First-principles data

Q: What does DFT-r2SCAN give for a vacancy of Al next to interstitial H in α-Al2O3 (R-3c) (charge -2, C1 symmetry, local vibrational mode: the 3rd highest of 3, a bend or wag of H across its bond to O)?
A: The fraction of the mode's kinetic energy localized on the defect's H atom is 0.65, the modal KE fraction (O neighbour, 0.99 Å from defect H) is 0.08, the kinetic energy fraction of the mode localized on an O atom near the defect is 0.05 and the tilt of the defect H atom's oscillation direction away from the c-axis is 44 degrees.

Q: What does HSE06 on r2SCAN geometries give for an O atom (neighbours Zn at 2.10 Å (which has 4 O), In at 2.11 Å (4 O), In at 2.28 Å (5 O), In at 2.42 Å (5 O); 2.45 Å from the defect) at an O vacancy (charge 0; the missing O was bonded to 3 In; nearest metals In at 1.7 Å, In at 1.8 Å, In at 2.1 Å, Zn at 3.1 Å and In at 3.2 Å) in glassy InGaZnO4 (remark: such values missed their lab check; a learned potential made the glass)?
A: The nuclear quadrupole coupling constant C_Q of ¹⁷O is 4.78 MHz and the electric field gradient asymmetry parameter is 0.05.

Task: estimate the r2SCAN+rVV10 result for the band of the antisymmetric C-H stretch of CH3 bonded to Si (4 modes per cell) at the reacting site after the step O-H* + O-SiMe2(NMe2)* → (O)2SiMe2* + HNMe2 (earlier: SiMe2(NMe2)2 binds at O-H and loses NMe2 as HNMe2) on SiO2 (amorphous, surface OH: 4.1 nm⁻²) (1.5 nm² supercell) (remark: such values missed their lab check in r2SCAN+rVV10; one small patch, and a learned potential made the glass; the product may have lower forms).
Answer: harmonic wave number of the lowest-energy mode in the band 3104 cm^-1 and ν̃_harm of the band's highest-wavenumber component 3132 cm^-1

Q: What does TASK give for V_O defect in the interface region of a-Al2O3 on a-InGaZnO4 (distance to interface 2 = 5.1 Å, in a-InGaZnO4, nearest neighbors 2 × In, 2 × Zn) (remark: one site in one model; shallow levels aren't counted; includes a wider rearrangement of the stack; a lower structure may be missing)?
A: The q(E_F = E_VBM), a-InGaZnO4 is 2 e and the stable charge state at the CBM of amorphous InGaZnO4 is 0.00 e.

Task: estimate the PBEsol on r2SCAN+rVV10 geometries result for an isolated HfO2(010) slab of 6 cation layers cleaved from the bulk polar orthorhombic Pmn21 phase (3.4 x 5.1 x 3.8 Å reference cell for hkl, uncovered surfaces) (remark: not checked against measurements).
Answer: surface energy γ (mean of both faces) 1.00 J m-2, energy with respect to the bulk monoclinic (P21/c) phase 383.3 meV per cation, energy of the uncleaved crystal above the bulk monoclinic phase (space group P21/c) 115.1 meV per cation and magnitude of the vacuum potential step across the slab 0.00 eV

Q: What does scalar-relativistic ωB97M-V give for an isolated neutral Kr–Cs atom pair (lowest state found, E(AB) − E(A) − E(B)) (remark: not checked against measurements)?
A: The E_int at R = 3.5 Å is 0.083 eV and the E_int at R = 3.75 Å is 0.038 eV.

Q: What does transition-state theory on rev-vdW-DF2//r2SCAN+rVV10 give for butanethiol adsorbed on β-Si3N4(0001) with 6.0 Si-H and 6.0 NH per nm² (1.50 nm² cell) (remark: not checked against measurements)?
A: The Arrhenius activation energy E_a,des for desorption of the intact molecule, T = 250 °C is 0.42 eV, the decadic logarithm of the molecular desorption rate constant in s⁻¹ at 150 °C is 11.7 and the decadic logarithm of the molecular desorption rate constant in s⁻¹ at 250 °C is 12.6.

Q: What does r2SCAN+rVV10 give for polar orthorhombic (Pca21) HfO2 with 12.5% Ce on the cation sites, the dopants filling adjacent cation planes in turn, normal to the a axis (Hf28Ce4O64 cell at its equilibrium lattice parameters)?
A: The unit-cell edge length a is 5.276 Å, the cell length b is 5.073 Å and the cell length c is 5.093 Å.

Task: estimate the r2SCAN+rVV10 result for a full inhibitor layer of acetic acid (bound by AcOH → C2H3O* + O* + ½ H2) on bare Mo(110) slab (supercell area 1.54 nm², surface density 3.9 molecules per nm²) (remark: this method missed its lab check on layers' densities and losses; the first product reacted further).
Answer: mean reaction energy per molecule -3.52 eV and reaction energy for re-adsorption of the most weakly bound molecule -3.00 eV

Q: What does DFT-r2SCAN give for the Σ21 (111) twist grain boundary in diamond-cubic Si (remark: from thin grains and few k-points, so it can be tenths of an eV off)?
A: The highest occupied eigenvalue relative to the bulk VBM is 0.01 eV and the E_LUL − E_CBM,bulk is 0.21 eV.

Task: estimate the HSE06 on r2SCAN+rVV10 geometries result for Yb-doped rocksalt GaN with 33.3% of the cation sites substituted (unstressed, disorder represented by a single Ga32Yb16N48 quasirandom cell) (remark: not checked against measurements; 4f levels left out).
Answer: valence band top measured from that of the wurtzite phase, using anion alignment 0.50 eV and LUMO level relative to the wurtzite phase's LUMO, aligned at the anions 0.12 eV

Task: estimate the ωB97M-V//ωB97X-D3(BJ) result for gaseous MoCpH (name: (cyclopentadienyl)hydridomolybdenum) (remark: the singlet is spin-contaminated, so the true gap is probably about twice this; a ground state's spin is unsure).
Answer: ΔE(triplet → singlet) excluding zero-point energy 0.23 eV